Computed values

AlInN2 (P3m1) by HSEsol => calculated bandgap 1.9 eV [measured: Al0.5In0.5N (alloy, wurtzite, P63mc): optical gap 2.56 eV (film, sputtered on sapphire, degenerate n-type 10^20-10^21 cm-3, Burstein-Moss shifted)]
orthorhombic NiGe, at 6 GPa by PBEsol+SOC => calculated bandgap 0.0 eV
Ni2AsBr (P-6m2), at 15 GPa by DFT (PBE) => calculated bandgap 0.0 eV
Ba2Bi2O2Se3 (C2/m), -1.5% uniaxial strain along [010] by DFT (PBE) => calculated bandgap 1.4 eV
RuFe2Ni (P4/mmm) by SCAN => calculated bandgap 0.0 eV
Ag2AuSn (P3m1) by DFT (PBEsol) => calculated bandgap 0.0 eV
In3Ga2AlN6 (P3m1), +1.5% shear strain between [11-20] and [1-100] by DFT (PBEsol) => calculated bandgap 0.4 eV
Co2NCl (P3m1) by DFT (PBEsol) => calculated bandgap 0.0 eV